We ran DFT (PBEsol) on a two-dimensional crystal of PbCr2GeI2 (ε_biax = +1% in plane) and found that its maximum local spin moment is 3.634 μB.

We ran vdW-DF-C09 on triclinic H12CuSnN2O6 (P-1, No. 2) and found that its maximum local spin moment is 0.562 μB.

We ran DFT (r2SCAN) on cubic NbFeBa2O6 (Fm-3m, No. 225) and found that its maximum local spin moment is 3.962 μB and its energy relative to the P4/mmm phase is -34.67 meV per atom.

We ran DFT (PBEsol) on Sr3Co2O5Cl2 (I4/mmm) (-2% biaxial strain in the (001) plane) (remark: doubtful) and found that its maximum local spin moment is 1.112 μB.